Simulation summary

PBEsol predicts that hexagonal Ba2SrI6 (#189) has an incompressibility of 27 GPa.
BEEF-vdW predicts that monoclinic KHSe (#11) (remark: doubtful: it relaxed to a cell whose proportions differ from the given one's by over 8%) has an incompressibility of 12 GPa.
r²SCAN predicts that tetragonal Mn2Ti2CSi2 (#139) (fixed Mn2Zr2CSi2 cell) (remark: doubtful) has an incompressibility of 107 GPa.
PET-OMAD-S (machine-learned potential) gives tetragonal Ag8Sn (#139) an incompressibility of 105 GPa.